First-principles data

OsTeSe (P213) by r2SCAN+rVV10 => volume 20 Å3/atom